First-principles data

Compound & Symmetry & System & Method & Remark & Result \\
\hline
Rh2PtNi & P4/mmm & Ir substituting for Pt, 1 in 8 & PBEsol & - & electronic density of states near the Fermi level (within about 0.4 eV) 1.434 states/eV per atom; cell spin magnetic moment 14.01 Bohr magnetons; maximum spin magnetic moment on a single atom 0.823 Bohr magnetons \\
rubidium nickel tribromide (RbNiBr$_{3}$) & No. 194 & (10$\bar{1}$0) face, 6.3 Å thick & WC & not the ground state & ionisation energy 4.69 eV \\